Calculated properties

crystal & case & theory & remark & result \\
\hline
a-HfO$_2$ (6.7 OH/nm²) & reaction C3H4F3S* + H* → CF3C2H4SH at a full inhibitor layer of CF3C2H4SH (bound by CF3C2H4SH + OH* → C3H4SF3* + H2O; 3.3 per nm²), 1.19 nm² cell & r²SCAN+rVV10 & this method missed its lab check on layers' densities and losses; one patch of a glass that a learned potential made & reaction energy (to the adsorbed products) 1.02 eV; reaction energy (to the separated products) 2.40 eV; desorption energy of the gaseous product 1.38 eV \\
clean (100) surface of TiN & reaction Ru(chd)(CO)3 → Ru(chd)(CO)2* + CO* (Ru(chd)(CO)3 = tricarbonyl(1,3-cyclohexadiene)ruthenium) at a full inhibitor layer of 3-hexyne (bound by hexyne → C6H9* + ½ H2; 2.8 per nm²), less one molecule per cell,, 1.78 nm² cell & rev-vdW-DF2//r²SCAN+rVV10 & not checked against measurements & reaction energy (from the separated reactants to the adsorbed products) 0.17 eV \\